DFT-r2SCAN predicts that HfTaN (#156) has a nearest-neighbour Ta–N distance of 2.20 Å and a nearest-neighbour Hf–N distance of 2.23 Å.

DFT-r2SCAN predicts that LuNbN2 (#194) has a nearest-neighbour Nb–N distance of 2.25 Å and a nearest-neighbour Lu–N distance of 2.29 Å.

DFT-r2SCAN predicts that K4As2O7 (#15) has a nearest-neighbour As–O distance of 1.66 Å and a nearest-neighbour K–O distance of 2.60 Å.

DFT-r2SCAN gives Sc6Ni2Au (#71) a NN Ni–Ni separation of 2.31 Å, a nearest-neighbour Sc–Ni distance of 2.56 Å and a nearest-neighbour Sc–Au distance of 2.81 Å.